- quartz (silica) (P3₂21), defect pair of an As atom occupying a Si lattice site and an O vacancy defect (As_Si–v_O), net spin 1 μB at charge 0 and 0 μB at charge -1: HISS (remark: such values missed their lab check) vertical luminescence energy for conduction-band electron capture, initial defect charge 0 1.03 eV, E_abs for electron photoemission to the conduction band from q = -1 (vertical) 4.49 eV, vertical luminescence energy for valence-band hole capture, initial defect charge -1 4.49 eV, E_abs for hole photoemission to the valence band from q = 0 (vertical) 7.95 eV
- the product complex of the gas-phase ligand exchange Ir(acac)(CO)2 + BCl3 → IrCl(CO)2 + BCl2OC(CH3)(CHC(CH3)(O)), singlet; acac: acetylacetonate: r²SCAN-D4//ωB97X-D3(BJ) (remark: not checked against measurements) ΔH_298 with respect to the isolated reactants -121.9 kJ/mol
- Ni₂Al₃ (P3̄m1), (101̄1) face, outer planes as cut: Al/Al2/Ni/Ni at depths of 0.0/0.1/1.4/1.5 Å, axes: 4.0 × 4.0 × 4.9 Å: r²SCAN+rVV10//rev-vdW-DF2 (remark: not checked against measurements) surface formation energy (at mid-range chemical potentials) 1.69 J/m2
- CH₂NH(ads) → CH₂(ads) + NH(ads) on Mo₅Si₃(110) with Si termination: harmonic transition-state theory on rev-vdW-DF2 (remark: this method missed its lab check on barriers; a much lower path may exist) log10 of the forward rate coefficient in s⁻¹ at 200 °C -3.8, log10 of the forward rate coefficient in s⁻¹ at 300 °C -0.8, log10 of the forward rate coefficient in s⁻¹ at 400 °C 1.4, log₁₀(k_−1/s⁻¹), reverse step, per site with θ = 1 for each reacting adsorbate, T = 300 °C -5.6, reactive sticking coefficient at 300 °C (log10) -0.2
- hexagonal wurtzite Al₀.₇₅Sc₀.₂₅N with a cation-site Si fraction of 8.33% and an anion-site C fraction of 8.33%, stress-free, one quasi-random Al32Sc12Si4C4N44 cell: PBEsol piezoelectrically stiffened longitudinal sound velocity along the c axis 9.02 km s⁻¹
- Ge in place of one Rh atom in the top plane of the stepped Rh(211) surface: r²SCAN+rVV10 on rescaled rev-vdW-DF2 geometries (remark: the same calculation in rev-vdW-DF2 missed its lab check on pure metals; the slab may have a lower magnetic state) E_sub (Ge replacing Rh, solid Ge and Rh as references) -2.33 eV, segregation energy E_seg with respect to the same type of site at a depth of 4.5 Å (negative if this site is favoured) -1.68 eV
- Sc(C₂H₄)Br₂(ads) → ScBr₂(ads) + C₂H₄(ads) on mixed-terminated (Al/Sc) Al₃Sc(111): harmonic transition-state theory on optB88-vdW//rev-vdW-DF2 (remark: the same calculation in rev-vdW-DF2 missed its lab check on barriers) log10 of the forward rate coefficient in s⁻¹ at 200 °C 9.0, log10 of the forward rate coefficient in s⁻¹ at 300 °C 10.0, log10 of the forward rate coefficient in s⁻¹ at 400 °C 10.7, log₁₀(k_−1/s⁻¹), reverse step, per site with θ = 1 for each reacting adsorbate, T = 300 °C 10.7
- Ge (Fd-3m), N on Ge's site at the intrinsic stacking fault on (111), charge +1, relative to its site in the bulk: r²SCAN (VASP) (remark: not checked against measurements) E_seg (hexagonal stacking, 0.4 Å from the fault midplane) -0.009 eV, E_seg (hexagonal stacking, 2.9 Å from the fault midplane) 0.033 eV, segregation energy in a cubic-stacked layer 3.7 Å from the fault centre -0.017 eV, segregation energy in a cubic-stacked layer 10.3 Å from the fault centre 0.004 eV
- hexafluorobutadiene adsorbed on bare Si(100), with buckled dimers (p(2×2)), coverage 0.85 per nm², intact: r²SCAN+rVV10 (remark: this method missed its lab check) E_ad (negative values indicate attraction to the surface) -3.43 eV
- gallium nitride (GaN) (F4̄3m), Ge_N at the (111) intrinsic stacking fault, charge -1: r²SCAN (remark: not checked against measurements) dopant segregation energy at the site closest to the fault plane, taken from the side of the polar fault with the lower dopant energy, negative values meaning segregation is favored 0.199 eV, minimum segregation energy over sites near the planar fault, for the side of the polar fault on which the defect has the lower energy, negative if bound to the fault 0.060 eV
- amorphous indium zinc oxide with an atomic In:Zn ratio of 1:5, O atom (neighbours Zn at 1.95 Å (which has 4 O), Zn at 2.04 Å (5 O), In at 2.15 Å (5 O), In at 2.24 Å (4 O); 2.93 Å from the defect) at an O vacancy holding one H (charge -1; as H on metal; the missing O was bonded to 3 In; nearest metals In at 2.1 Å, In at 2.1 Å, In at 2.3 Å, In at 3.5 Å and Zn at 3.5 Å): LAK ΔSCF on r²SCAN geometries (remark: not checked against measurements; a learned potential made the glass; it may ionize in a larger cell; metals trap two of the electrons, and in HSE06 such forms are almost never as stable as charge +1; without the cell's charged background, about 0.2 eV higher per unit of positive charge) ΔBE(O 1s) relative to the O mean in the defect-free film -0.46 eV
- gas-phase reaction Rh2Cl2(PF3)4 → Rh2Cl2(PF3)3 + PF3: optB88-vdW//PBE0-D3(BJ) (remark: not checked against measurements) ΔH_rxn at 298 K 194.9 kJ/mol
- Bi adatom on free-standing single-layer 1H-MoS₂ containing three empty S columns about one ring, at the transition state for passing through: r²SCAN+rVV10 distance from the sheet's mid-plane 0.00 Å, Bader charge of Bi -0.57 e, local magnetic moment on the Bi atom from Hirshfeld partitioning 0.00 μ_B, total magnetic moment 1 μ_B, minimum Bi–Mo separation 2.57 Å, E_def(sheet) 3.32 eV
- polar orthorhombic (Pca21) HfO2 with V on 12.5% of the cation sites and compensating vacancies on 3.12% of the cation sites, stress-free, one quasi-random Hf27V4O64 cell, uniform polarization reversal with the polar and spacer layers swapping roles: r²SCAN (remark: not checked against measurements) energy barrier to polarisation reversal, ΔE_b 45.9 meV per formula unit, energy offset of the reversed-polarization state from the starting state, without dopant migration 26.1 meV per formula unit, c-axis spontaneous polarization, half the polarization change on switching 41.8 μC/cm2
- elementary step CH₃* + O* → CH₂* + OH* on Mo(110): optB88-vdW//rev-vdW-DF2 (remark: the same calculation in rev-vdW-DF2 missed its lab check) E_act vs. separately adsorbed reactants 1.45 eV
- the reaction Ta(N(CH3)2)5* + H* → Ta(N(CH3)2)4* + HN(CH3)2* on Al-terminated Al3Ta(110): RPBE//rev-vdW-DF2 (remark: the saddle is only one stage's, and another may be higher; a lower minimum lies just before the saddle; DFT didn't follow the whole path) E_act vs. separately adsorbed reactants 0.97 eV